Calculated properties

HSE06 ΔSCF on r²SCAN+rVV10 geometries predicts that a surface Hf atom (bonded to 4 O and 3 Cl, and to F of the adsorbate; 2.0 Å below the adsorbate-free surface's top heavy atom) beside reacted HF (split into F (on Hf) and H (on Cl)) on chlorinated monoclinic HfO2(-111), with 2.3 terminal Cl and 6.9 bridging Cl per nm² (coverage 0.76 per nm²) (remark: its lab check passed, but had no case like this; its calibration, in a metal, may not carry over; other products may be lower; less sure for a transition metal in a compound) has a BE(Hf 4f7/2) relative to E_vac of the surface prior to adsorption (single-line experimental calibration) of 23.55 eV.
HSE06-D3(BJ)//r²SCAN+rVV10 gives the reaction O-H* + O-Zr(NEtMe)3* → (O)2Zr(NEtMe)2* + HNEtMe (later ligand exchange; following O-H* + Zr(NEtMe)4 → O-Zr(NEtMe)3* + HNEtMe; the grafted Zr is bonded to one O and two OH of the surface) on hydroxylated Al2O3(0001) of the α phase, with 15.3 bridging OH groups per nm² (1.37 nm² cell) (remark: not checked against measurements) a reaction energy ΔE with the products at infinite separation of 0.67 eV, a ΔE_rxn to the separated products at the best site found of 0.12 eV, a surface reaction energy before desorption of the gaseous product of -0.23 eV and an energy change on desorption of the product molecule (adsorbed → gas) of 0.90 eV.
r²SCAN+rVV10 predicts that the reaction AlCH3(g) + H* → AlH(CH3)* (insertion in a surface bond) at a surface N atom on AlN (000-1) surface, H-covered (H on three top atoms in four, 1.00 nm² cell) has a length of the newly formed Al–N bond in the product of 2.00 Å and a length of the newly formed Al–H bond in the product of 1.62 Å.
HISS gives H_i near the SiO2/Al0.25Ga0.75N interface, both polar faces of Al0.25Ga0.75N (1.0 Å into the amorphous SiO2 from interface 1, the metal face, (0001), of Al0.25Ga0.75N against SiO2, bonded to 1 O at charge +1, bonded to 1 Ga at charge -1, Fermi level at the VBM of Al0.25Ga0.75N, against H2 molecules) (remark: one site in one model; the H stays a proton, with its electrons on the stack's own atoms; not checked against measurements) an E_f (q = 0) of 0.56 eV.